crystal, space group, case, functional, remark, result
CdGeSTe, "R3m, No. 160", -, DFT (LDA), doubtful: it includes the strain energy of another functional's geometry, energy of formation -0.31 eV per atom
WMoS₄, "P-6m2, No. 187", -, rev-vdW-DF2, -, energy of formation -1.00 eV per atom
Cs₂PbCdCl₆, "P4/mmm, No. 123", -, PET-MAD-S 1.6+D3(BJ) (machine-learned potential), -, volume 32.3 Å³ per atom
Ge3Si, R3m, "-3% biaxial strain in the (10-10) plane, other dimensions held", DFT-PBE, -, "energy relative to the unstrained cell 23.67 meV/atom; mean in-plane stress, positive in tension -5.912 GPa"
As₆SSe₄Te₄, -, "2D slab, at the lattice parameters of Sb₆SSe₄Te₄", PBEsol0, "doubtful: a control may not isolate what it is meant to, or may not be quite as described", ionization potential 6.11 eV
Sc₂SSeTe, -, 2D slab, DFT (LDA), -, hole mass (harmonic mean over directions) 0.163 m_e
Mo₃AlC₂, "P6₃/mmc, No. 194", +2.4% biaxial strain parallel to (0001), DFT-PBEsol, -, volume 12.6 Å³ per atom
NbRuCo, "Imma, No. 74", -, DFT-PBEsol, -, bulk modulus 270 GPa